[ωB97X-D3(BJ)] gaseous MoH(EtCp)2(CH3): dipole moment = 1.87 D
[rev-vdW-DF2] gaseous In(C8H7F3NO2)3 (C8H7F3NO2 has SMILES Cc1nc(C=C([O-])C(F)(F)F)oc1C), from the crystal with space group Pbca, 8 formula units per primitive cell, hypothetical packing copied from the Al analogue: dipole moment = 8.69 D, mean In-O bond length = 2.167 Å, mean In-N bond length = 2.245 Å
[ωB97X-D3(BJ)] gaseous W(OH)2Br3: dipole moment = 2.04 D
[ωB97X-D3(BJ)] gaseous BCl2N(C(CH3)(NCH(CH3)2))(CH(CH3)2): dipole moment = 6.17 D
[ωB97X-D3(BJ)] gaseous HfBrF3: dipole moment = 0.04 D
[ωB97X-D3(BJ)] gaseous Cu(P(CH3)3)(CH3): dipole moment = 6.85 D
[ωB97X-D3(BJ)] gaseous Mo(CH3O)F4: dipole moment = 2.79 D
[rev-vdW-DF2] gaseous Cr(C17H23)2 (C17H23 has SMILES CC(C)(C)c1c[c-](C(C)(C)C)c2ccccc12), from the crystal with space group P21/c, 4 formula units per primitive cell: dipole moment = 0.14 D, mean Cr-C bond length = 2.196 Å
[ωB97M-V without VV10//ωB97X-D3(BJ)] gaseous SbCl3(SMe2), name: trichloro(dimethyl sulfide)antimony: dipole moment = 5.03 D
[ωB97X-D3(BJ)] gaseous Mo((CH3)3CNH)((CH3)3CN)(OH)Cl2: dipole moment = 3.96 D
[ωB97M-V without VV10//ωB97X-D3(BJ)] gaseous SiCl3(iPr-amd), name: trichloro(N,N'-diisopropylacetamidinato)silane: dipole moment = 7.08 D
[ωB97X-D3(BJ)] gaseous RhH(EtCp)F: dipole moment = 5.77 D
[ωB97X-D3(BJ)] gaseous MoO(SiCl(OSiH3)2)Cl3: dipole moment = 0.75 D
[ωB97X-D3(BJ)] gaseous MoCl3F: dipole moment = 0.24 D
[ωB97X-D3(BJ)] gaseous SiHFI2: dipole moment = 0.94 D
[ωB97X-D3(BJ)] gaseous Hf(OSiH2OSiH2OSiH2(cyclo[C(CH3)CHCHCHCH]))(CH3O)(MeCp)(CH3): dipole moment = 2.61 D
[ωB97X-D3(BJ)] gaseous Sn(NH2)2Cl2: dipole moment = 1.84 D
[ωB97X-D3(BJ)] gaseous RuH(CH3)Cl2(CO)2 (remark: a species has a lower, rearranged form): dipole moment = 5.76 D
[ωB97X-D3(BJ)] gaseous Mo(SiCl2I)I3: dipole moment = 1.51 D
[rev-vdW-DF2] gaseous Al2(CH2SiMe3)4(OSiMe3)2 (CH2SiMe3 has SMILES C[Si](C)(C)[CH2-]), from the crystal with space group P-1, 2 formula units per primitive cell, hypothetical packing copied from the In analogue: dipole moment = 0.32 D, mean Al-O bond length = 1.877 Å, mean Al-C bond length = 1.972 Å
[rev-vdW-DF2] gaseous Os(C17H29)(CO)2H (C17H29 has SMILES CC(C)c1c[c-](C(C)C)c(C(C)C)c1C(C)C), from the crystal with space group C2/c, 4 formula units per primitive cell, hypothetical packing copied from the Ru analogue, an ordered model of a disordered crystal: dipole moment = 5.65 D, lowest harmonic wavenumber = 29 cm-1, mean Os-C bond length = 2.175 Å
[ωB97M-V without VV10//ωB97X-D3(BJ)] gaseous As(NEt2)2(OH), name: bis(diethylamino)(hydroxy)arsine: dipole moment = 1.93 D
[rev-vdW-DF2] gaseous Co(hfac)2(H2O)2, from the crystal with space group C2/c, 2 formula units per primitive cell: dipole moment = 3.76 D, mean Co-O bond length = 2.053 Å
[ωB97X-D3(BJ)] gaseous RhH(CH2CHCH2)(SH)(CO): dipole moment = 3.81 D
[ωB97M-V without VV10//ωB97X-D3(BJ)] gaseous Sn(hmds)(OH), name: (bis(trimethylsilyl)amido)(hydroxo)tin: dipole moment = 1.88 D
[ωB97X-D3(BJ)] gaseous W(OOSi(OSiH3)3)F5: dipole moment = 4.42 D